Y_Mo+V_S defect complex in free-standing 2H-MoS₂ single layer | HSE06 (remark: such sites, shapes and spins missed their lab check) | shortest Y–S interatomic distance at charge +1 2.56 Å | net Bader charge of Y in the +1 charge state 1.81 e | shortest Y–S interatomic distance at charge 0 2.59 Å | net Bader charge of Y in the 0 charge state 1.78 e | shortest Y–S interatomic distance at charge -1 2.58 Å | net Bader charge of Y in the -1 charge state 1.77 e
elementary reaction SiH₂Cl₂* → SiHCl₂* + H* on the Si-terminated (111) surface of C54-phase TiSi₂ at a preadsorbed Cl coverage of 10.3 nm⁻², 1.36 nm² surface supercell | harmonic transition-state theory on rev-vdW-DF2 (remark: this method missed its lab check on clean surfaces' barriers; the layer has a lower arrangement that the search missed; the surface itself rearranges; counts from the reactant's rearranged layer; the top may be too high, as its layer is in a higher form than the reactant's; may include a further rebuilding of the surface) | log10(sr) at 300 °C, with sr the reactive sticking coefficient without blocking by the layer -14.4